Simulation summary

C6H6N2O5 (P21/c) was studied in DD-r²SCANH, where its calculated bandgap energy equals 6.4 eV.